First-principles data

HSE06 ΔSCF on r²SCAN geometries gives a Ga atom (with a share of the trapped electrons; neighbours O at 1.81, 1.86 and 1.92 Å; nearest metal In at 2.59 Å; 2.5 Å from the defect) at interstitial H (charge -1; as a hydroxyl; nearest metals Zn at 2.4 Å, Zn at 2.5 Å, Ga at 2.5 Å, Ga at 2.5 Å and In at 2.8 Å) in InGaZnO4 with an amorphous structure (remark: not checked against measurements; a learned potential made the glass; metals trap two of the electrons, and in HSE06 such forms are almost never as stable as charge +1; without the cell's charged background, about 0.2 eV higher per unit of positive charge) a Ga 2p core-level shift (CLS) from the mean Ga binding energy in the pristine film of -0.50 eV.

r²SCAN ΔSCF predicts that a Ga atom (neighbours O at 1.87, 1.88, 2.09 and 2.10 Å; H at 1.62 Å; nearest metal Ga at 3.03 Å; 1.62 Å from the defect) at an O vacancy holding two H (charge 0; as two H on metals; the missing O was bonded to 3 Ga; nearest metals Ga at 1.8 Å, Ga at 1.8 Å, Ga at 2.5 Å, Ga at 3.1 Å and Ga at 3.5 Å) in Ga2O3 with an amorphous structure (remark: not checked against measurements; a learned potential made the glass) has a Ga 2p core-level shift (CLS) from the mean Ga binding energy in the pristine film of 0.60 eV.

r²SCAN ΔSCF gives a Ga atom (neighbours O at 1.88, 1.92, 1.92, 1.96 and 1.98 Å; nearest metal Zn at 3.15 Å) in a-In–Ga–Zn–O with cation ratio In:Ga:Zn = 2:2:1 (defect-free, quenched sample 3) (remark: not checked against measurements; a learned potential made the glass) a Ga 2p core-level shift (CLS) from the mean Ga binding energy in the pristine film of -0.13 eV.

HSE06 ΔSCF on r²SCAN geometries predicts that a Ga atom (neighbours O at 1.83, 1.88 and 1.89 Å; H at 1.71 Å; nearest metal Zn at 2.63 Å; 1.71 Å from the defect) at an O vacancy holding two H (charge +2; as one H on metal and a hydroxyl; the missing O was bonded to 1 In, 1 Ga and 1 Zn; nearest metals Ga at 1.8 Å, Zn at 2.1 Å, In at 2.1 Å, Ga at 3.0 Å and Zn at 3.6 Å) in a-In–Ga–Zn–O with cation ratio In:Ga:Zn = 2:1:1 (remark: not checked against measurements; a learned potential made the glass; includes a lasting rearrangement of the glass; without the cell's charged background, about 0.2 eV higher per unit of positive charge) has a Ga 2p core-level shift (CLS) from the mean Ga binding energy in the pristine film of 0.44 eV.

r²SCAN ΔSCF predicts that a Ga atom (neighbours O at 1.82, 1.86 and 1.93 Å; H at 1.55 Å; nearest metal Ga at 3.20 Å; 1.55 Å from the defect) at an O vacancy holding one H (charge -1; as H on metal; the missing O was bonded to 2 Ga and 1 Zn; nearest metals Zn at 1.2 Å, Ga at 1.8 Å, Ga at 2.2 Å, Zn at 3.1 Å and Zn at 3.6 Å) in a-In–Ga–Zn–O with cation ratio In:Ga:Zn = 1:3:2 (remark: not checked against measurements; a learned potential made the glass; metals trap two of the electrons, and in HSE06 such forms are almost never as stable as charge +1; includes a lasting rearrangement of the glass; without the cell's charged background, about 0.2 eV higher per unit of positive charge) has a Ga 2p core-level shift (CLS) from the mean Ga binding energy in the pristine film of -0.38 eV.